## amorphous InGaZnO4, O atom (of a hydroxyl; neighbours In at 2.21 Å (which has 6 O), In at 2.22 Å (6 O), Ga at 2.23 Å (5 O); H at 0.965 Å; 0.96 Å from the defect) at interstitial H (charge +1; as a hydroxyl; nearest metals Ga at 2.6 Å, In at 2.7 Å, In at 2.7 Å, Ga at 3.0 Å and Zn at 3.4 Å)
r²SCAN with half a core hole results
remark: such values missed their lab check; a learned potential made the glass; includes a lasting rearrangement of the glass
chemical shift of the O K absorption edge onset vs. the same atom with the defect absent: 2.25 eV
change in oxygen K-edge X-ray absorption centroid energy from that of the same atom without the defect: 1.43 eV

## HF-mediated Si–N bond cleavage in the SiF3-N(SiH3)2 cluster model of SiN_x in water, no further explicit waters, etchant at 1 mol/L, associative path
ωB97M-V/SMD//B3LYP-D4 results
remark: this method missed its lab check; the change with temperature is unreliable; ωB97M-V's Si-N barriers are far below those from measured etch rates
Δ‡G at 80 °C (greatest increase from the reactants or any preceding local minimum): 102.7 kJ/mol
lg(k/s⁻¹) per bond from Eyring theory at 80 °C and c(etchant) = 1 mol/L: -2.3

## a free-standing (001) film of 6 cation layers cut from polar orthorhombic (Pca21) HfO2, polar axis c, 1×2 cell, with 2 × (OH⁻ added on the positive face and H⁺ added on the negative face), doped with 1 Ta for Hf and 1 N for O per 52 Å² cell, dopants in the outermost cation layer at the polarization's negative face
PBEsol on r²SCAN+rVV10 geometries results
remark: not checked against measurements; sensitive to the arrangement of H
change in vacuum-level offset upon doping (positive-polarization face minus negative-polarization face): -1.12 eV

## InAl3P4 [P-43m], Si on In's site, an ordered alloy, with the pure elements as reservoirs
rev-vdW-DF2 with HSE06 band edges results
remark: not checked against measurements
ΔHf (EF = E_VBM + Eg/2): 0.05 eV
ground-state defect charge for EF − EV = Eg/2: 1 e

## pristine (-111) facet of m-ZrO2, C atom (bonded to 2 C and F, and to Zr of the surface) of intact adsorbed hexafluorobutadiene, adsorbed at an areal density of 0.75/nm²
r²SCAN on r²SCAN+rVV10 geometries results
remark: at best metastable, as a reacted form is lower
Bader atomic charge q(C) in the electronic ground state: 0.29 e
C Bader charge (core-hole state, incl. hole charge): -0.56 e
increase in the adsorbate's Bader electron population with the core hole (an overestimate of the charge transfer): 0.31

## Si on As's site with added H near the interface of Al2O3 on As-terminated In0.5Ga0.5As(001), 3.8 Å into the In0.5Ga0.5As from interface 1, the upper As-terminated (001) face of In0.5Ga0.5As against Al2O3
HISS results
remark: one site in one model; not checked against measurements
H binding energy Eb (free-atom reference, EF at the In0.5Ga0.5As VBM, positive = bound): 2.83 eV
energy gain on capture of a neutral H atom from vacuum (Fermi level at the centre of the In0.5Ga0.5As gap, positive if exothermic): 2.41 eV
H binding energy Eb (free-atom reference, positive if bound, EF at the In0.5Ga0.5As CBM): 1.99 eV

## ClF3 on the bare palladium (111) surface, coverage 0.95 per nm², reacted: split into Cl (on Pd) and 3 × F (on Pd), 3 Cl-F bonds opened
vdW-DF2 results
shortest Cl(adsorbate)-Pd(surface) bond length: 2.51 Å

## vacancy on the Si sublattice near the nitrided SiO2/4H-SiC interface on the polar faces, 5.8 Å into the 4H-SiC from interface 1, the Si face, (0001), of 4H-SiC against nitrided SiO2, at a site bonded to 4 C
HSE06 results
remark: one site in one model; this method missed its lab check
isotropic C-13 hyperfine coupling of the atom with the most spin at charge state -3: 133.4 MHz

## gas-phase dissociative ionization e⁻ + PdCpH → PdCp + H⁺ + 2 e⁻
PBE0-D3(BJ)//ωB97X-D3(BJ) results
remark: not checked against measurements; a structure keeps a stray imaginary mode
minimum energy thermochemically required for the reaction at 0 K: 16.02 eV

## aqueous oxidation of the Ge-Si bond of GeH2-Si on an edge of a ten-atom cage cut from silicon and capped with H, as on a (100) face, with Si elsewhere (a cluster model of SiGe) by H2O2, explicit solvation by 3 extra waters, 1 molar etchant, oxidation in more than one elementary step
ωB97M-V/SMD//B3LYP-D4 results
remark: this method missed its lab check; the change with temperature is unreliable; ωB97M-V's barriers for Ge and SiGe are far above those from measured etch rates
Δ‡G at 80 °C (greatest increase from the reactants or any preceding local minimum): 143.3 kJ/mol
lg(k/s⁻¹) per bond from Eyring theory at 80 °C and c(etchant) = 1 mol/L: -8.3

## SiF3 adsorbed on a Si-terminated ZrSi2(021) slab (axes c < a < b)
r²SCAN+rVV10//rev-vdW-DF2 results
remark: the same calculation in rev-vdW-DF2 missed its lab check
E_f [HF(g)/SiH4(g)/H2(g) reference]: -5.09 eV

## β-Ga2O3 [C2/m], (V_Ga–H_i) defect complex, on Ga bonded to 4 O at 1.84 Å on average, magnetization 1 μB per cell at charge +1 and 2 μB per cell at charge 0, not the lowest-energy form at charge +1
HISS results
remark: may be a broken-symmetry spin state; one charge is never the lowest (negative U); the spin is unsure; the carrier's state changes on the way, so the curve is extrapolated; such barriers missed their lab check, and real ones can be far lower
Marcus barrier for electron capture in charge state +1: 0.94 eV